DFT results

At the r2SCAN level, a Zn atom (bonded to 4 O; 3.73 Å from the defect) at an O vacancy holding one H (charge +1; as H on metal; the missing O was bonded to 2 Ga and 1 Zn; nearest metals Ga at 1.8 Å, Ga at 2.0 Å, Zn at 2.7 Å, Zn at 2.9 Å and Zn at 3.2 Å) in amorphous InGaZnO4 (cooled at 3 K/ps) (remark: not checked against measurements; a learned potential made the glass; without the cell's charged background, about 0.2 eV higher per unit of positive charge; with the core hole its sign may differ) shows an initial-state contribution to the Zn 1s binding energy shift from the average over Zn atoms in the defect-free film of 0.03 eV and an initial-state chemical shift of the Zn 1s XPS binding energy from the same atom's defect-free value of -0.05 eV.
At the r2SCAN level, a Zn atom (bonded to 4 O; 2.29 Å from the defect) at an O vacancy holding one H (charge +1; as H on metal; the missing O was bonded to 1 In and 3 Zn; nearest metals Zn at 2.0 Å, In at 2.1 Å, Zn at 2.4 Å, Zn at 2.5 Å and Zn at 3.4 Å) in amorphous In-Ga-Zn oxide (In:Ga:Zn = 3:1:2) (remark: not checked against measurements; a learned potential made the glass; without the cell's charged background, about 0.2 eV higher per unit of positive charge; with the core hole its sign may differ) shows an initial-state contribution to the Zn 1s binding energy shift from the average over Zn atoms in the defect-free film of 0.53 eV and an initial-state chemical shift of the Zn 1s XPS binding energy from the same atom's defect-free value of 0.62 eV.